## orthorhombic Al4GaP5 in Imm2, orthorhombic, neutral P-on-Al antisite defect (P_Al) (site 2 of 2), 30 atoms per supercell, pure elements as reference
r²SCAN results
E_f: 3.50 eV

## triclinic Ge3N16Si9 in P1, triclinic, neutral Ge-on-Si antisite defect (Ge_Si) (site 9 of 9), 28 atoms per supercell, pure elements as reference
r²SCAN results
remark: doubtful: it includes the strain energy of another functional's geometry
E_f: 2.52 eV

## cubic AlIn3P4 in P-43m, cubic, neutral Al-on-In antisite defect (Al_In), 32 atoms per supercell, pure elements as reference
r²SCAN results
E_f: -0.67 eV

## rhombohedral AlGaP2 in R3m, rhombohedral, neutral missing P atom (V_P) (next to 3 Ga and 1 P), 28 atoms per supercell, pure elements as reference
rSCAN results
remark: doubtful: it includes the strain energy of another functional's geometry
E_f: 2.76 eV

## monoclinic CNNbTa in Pm, monoclinic, neutral missing Nb atom (V_Nb) (site 1 of 3), 24 atoms per supercell, pure elements as reference
PET-OMat-S (machine-learned potential) results
E_f: 1.23 eV

## monoclinic Pt3SSe7Ti in Pm, monoclinic, neutral missing Se atom (V_Se) (site 1 of 7), 24 atoms per supercell, pure elements as reference
rev-vdW-DF2 results
remark: doubtful: it includes the strain energy of another functional's geometry
E_f: 1.62 eV

## rhombohedral Ge7Si in R3m, rhombohedral, neutral missing Ge atom (V_Ge) (site 2 of 3), +1.6% biaxial (111) strain, 32-atom supercell, Si-rich conditions
GGA-PBEsol results
E_f: 2.96 eV

## hexagonal MoS4Ti in P-6m2, hexagonal, neutral missing S atom (V_S) (next to 3 Ti), 24 atoms per supercell, pure elements as reference
PBE+D3(BJ) results
E_f: 1.79 eV

## trigonal As6Ga5In in P3m1, trigonal, neutral In-on-Ga antisite defect (In_Ga) (site 3 of 5), 36 atoms per supercell, pure elements as reference
AM05 results
remark: doubtful: it includes the strain energy of another functional's geometry
E_f: 0.32 eV

## tetragonal HfN2Zr in P4/mmm, tetragonal, neutral N self-interstitial (N_i), 32 atoms per supercell, pure elements as reference
PET-OMat-S (machine-learned potential) results
E_f: 2.84 eV

## hexagonal zirconium nitride in P6_3/mmc, hexagonal, neutral interstitial H atom (H_i), Zr-rich limit, 36-atom supercell
optB88-vdW results
remark: doubtful: it includes the strain energy of another functional's geometry
E_f: 0.56 eV

## tetragonal AgCuIn4 in I422, tetragonal, neutral In-on-Cu antisite defect (In_Cu), 24 atoms per supercell, pure elements as reference
optB88-vdW results
remark: doubtful: it includes the strain energy of another functional's geometry
E_f: 0.93 eV